Simulation summary

a single Co adatom on Cu(100) with In in a quarter of its top layer | RPBE (remark: the same calculation in r2SCAN+rVV10 missed its lab check on metal adatoms; the adatom is metastable, as it's lower once it enters or rearranges the surface; the added element's arrangement is assumed) | adsorption energy referenced to the isolated gas-phase atom (negative if bound): -2.504 eV